Simulation summary

crystal	method	remark	result
ML GeSe supported on Ta(110)	r2SCAN+rVV10 with HSE06 band edges	the sheet didn't stay whole; this method failed a lab check: a barrier's change between two contacts, against spectra	Schottky barrier to the conduction band 1.13 eV; Schottky barrier to the valence band 0.743 eV
Pt(111) [Fm-3m]/GaPO4(10-10) [P3121] interface, coincidence cell 3	r2SCAN+rVV10 with HSE06 band edges	this method failed a lab check: a barrier's change between two metals on one substrate	Schottky barrier to the conduction band 1.95 eV; Schottky barrier to the valence band 4.77 eV
I4/mcm Zr2Ni(110) on F-43m CdSe(100)	r2SCAN+rVV10 with HSE06 band edges	this method failed a lab check: a barrier's change between two metals on one substrate	Schottky barrier to the conduction band 0.281 eV; Schottky barrier to the valence band 1.11 eV
Cu(001) deposited on Sb2O3(100)	r2SCAN+rVV10 with HSE06 band edges	-	Schottky barrier to the conduction band 1.10 eV